First-principles data

formula & case & functional & remark & result \\
\hline
pristine GaN (10$\bar{1}$0) facet & C atom (bonded to 2 O and C, and to N of the surface) of intact adsorbed acetic acid, θ = 1.01 nm⁻² & r²SCAN+rVV10 & at best metastable, as a reacted form is lower & minimum bond distance r$_{min}$(C–O) 1.40 Å; C-O bond length (max) 1.41 Å; bonded C–C distance 1.52 Å; r(C_ads–N_surf) 1.54 Å; height z (z = 0 at the top heavy atom of the adsorbate-free surface) 1.5 Å \\
bare TiN(100) & reaction HfCp2Cl2 → Hf(C5H5)2Cl* + Cl* (HfCp2Cl2 = dichlorobis(cyclopentadienyl)hafnium), 1.16 nm² cell, gas at 10 Pa & transition-state theory on r²SCAN+rVV10 & this method missed its lab check on sticking probabilities; the product can fall back, so it assumes a further step that takes 1 s & base-10 logarithm of the per-site net rate in s⁻¹ at 150 °C, assuming no competing reactions -3.0; base-10 logarithm of the per-site net rate in s⁻¹ at 250 °C, assuming no competing reactions -3.7; base-10 logarithm of the per-site net rate in s⁻¹ at 350 °C, assuming no competing reactions -5.3; base-10 logarithm of the per-site net rate in s⁻¹ at 450 °C, assuming no competing reactions -6.4 \\